We ran r2SCAN meta-GGA on amorphous 37Ga$_2$O$_3$-42.5ZnO-11Al$_2$O$_3$-9.4In$_2$O$_3$ (mol%) (remark: a learned potential made the glass) and found that its ε(0) is 11.257.